Within DD-RSH-CAM, Sc incorporated on the Ge sublattice (Sc_Ge) in cristobalite-like GeSe2 (I-42d, no. 122) is found to have a distance from the Sc atom to its nearest neighbour, Se (charge +1) of 2.54 Å, a displacement of the Sc atom from the lattice site (charge +1) of 1.78 Å, a distance from the Sc atom to its nearest neighbour, Se (charge -1) of 2.55 Å and a displacement of the Sc atom from the lattice site (charge -1) of 0.01 Å.